Computed values

[PBE] SrCaC2H4O6Cl2 (space group Cm) (remark: doubtful: it includes the strain energy of another functional's geometry): energy of mixing ΔE_mix (reference states: CaCH2O3Cl and SrCH2O3Cl, both in space group C2/m) = 1.324 meV/atom